Calculated properties

An O atom (bonded to 3 In and 1 Ga at 1.98 to 2.34 Å) in amorphous InGaZnO4 (cooled at 3 K/ps) (defect-free, quenched sample 5) was studied in LAK on r2SCAN geometries (remark: such values missed their lab check; a learned potential made the glass), where its oxygen-17 quadrupolar coupling C_Q equals -2.61 MHz.